First-principles data

compound & symmetry & method & bulk modulus [GPa] \\
\hline
ScCo2Si & Fm-3m & r2SCAN & 163 \\
Mg2ZrN2 & P-3m1 & r2SCAN+rVV10 & 121 \\
rhombohedral CsScZr$_3$N$_5$ & R3m & r2SCAN+rVV10 & 165 \\
monoclinic TlSc$_3$S$_5$ & P2$_1$/m & r2SCAN & 44 \\
triclinic Cs$_2$Ni$_5$Al$_2$O$_6$(AsO$_4$)$_2$ & P$\bar{1}$ & r2SCAN+U+rVV10 & 80 \\
tetragonal HfVGe & I4/mmm & r2SCAN & 142 \\
rhombohedral Rh$_5$Ge$_3$ & R$\bar{3}$m & r2SCAN & 196 \\
CaY4W2O12 & C2/m & r2SCAN & 146 \\
orthorhombic TiGeO$_4$ & Cmmm & r2SCAN+rVV10 & 247 \\
SrAu2BiSb & P21/m & r2SCAN+rVV10 & 68 \\
orthorhombic Ca$_5$AlSiSb & Ima2 & r2SCAN & 37 \\
orthorhombic Sc$_5$Sb$_4$Te & Immm & r2SCAN+rVV10 & 72 \\